Simulation summary

RbK2InCl4 [P2/m] was studied in HSE06+BSE, where its binding energy of the lowest Q = 0 exciton equals 1.048 eV, its energy of the lowest optically active exciton equals 3.335 eV and its refractive index n at 589 nm with electron-hole interaction equals 1.994.

Within DFT-PBEsol, ordered BeSe₀.₅Te₀.₅ [I4̄2d] (remark: doubtful) is found to have a conduction-band effective mass of 0.33 m_0.

CaAu₂GaGe [I4mm] (using the CaRh₂GaGe cell parameters) was studied in r²SCAN+D3(BJ), where its N(E) within ~0.2 eV of EF equals 0.377 states/eV per atom.

Within hybrid DFT (HSE06), LaAlSn [P6̄m2] (remark: without LO-TO splitting) is found to have an ω_max(Γ) of 317 cm-1.

Within rigid-ion Morse (force field), rhombohedral tricalcium silicate (under biaxial strain of -1.2% in the (101̄0) plane) is found to have a lowest optical phonon frequency at Γ (imaginary shown as negative) of 32.14 cm-1.

Within AM05, Nb2Ti2CN3 [P2/m] is found to have a calculated band gap of 0.00 eV.

BaLaMnO₄ [I4mm] was studied in DFT-PBEsol, where its calculated band gap equals 0.00 eV.

Within PET-OMat-S (machine-learned potential), ordered Si₀.₅Ge₀.₂₅Sn₀.₂₅ [P3m1] (under biaxial strain of -1% in the (101̄0) plane) is found to have a strain energy per atom of 2.165 meV atom⁻¹ and an average in-plane stress (tensile positive) of -1.369 GPa.

Within DFT-PBEsol, Y₃Cu₃SiGe₂ [P6̄2m] is found to have a formation energy from the elements of -0.69 eV per atom.

ordered Hg₀.₂₅Zn₀.₇₅S₀.₅Te₀.₅ [P3m1] was studied in DFT-PBEsol, where its formation energy from the elements equals -0.40 eV per atom.

LaPtO₄ [P1̄] was studied in DFT (r2SCAN) (remark: doubtful: the cells may be in different spin or electronic states, so their differences needn't come from the stated change), where its N(E) within ~0.2 eV of EF equals 0.560 states/eV per atom.

Nb₅Pd [Cmmm] (under biaxial strain of +2% in the (010) plane) was studied in DFT-PBEsol (remark: without LO-TO splitting), where its ω_max(Γ) equals 224 cm-1.

Within HSE06+D3(BJ), Zr2SiAsTe2 [P-4m2] (remark: without LO-TO splitting) is found to have an ω_max(Γ) of 361 cm-1.

Within optPBE-vdW, MgScCu [I4mm] (remark: without LO-TO splitting) is found to have an ω_max(Γ) of 243 cm-1.

CdHg₂SeTe₂ [P3m1] was studied in PET-OMat-S (machine-learned potential), where its isotropic shear modulus μ (Hill approximation) equals 13.36 GPa, its Hill Young's modulus EH equals 35.69 GPa, its C11 equals 58.65 GPa, its C12 equals 26.98 GPa, its C13 equals 22.99 GPa and its C33 equals 61.74 GPa.

Within SevenNet-l3i5+D3(BJ) (machine-learned potential), LiAg₃TiSe₄ [P4̄3m] is found to have a longitudinal sound velocity vl (polycrystalline) of 2.850 km/s, a transverse elastic wave velocity in the polycrystal of 1.228 km/s and a θD from elastic constants of 142.4 K.